Computed values

At the r2SCAN meta-GGA level, HfNiSi (101) (space group Pnma) (no spin) shows a surface energy σ of 2.32 J m⁻².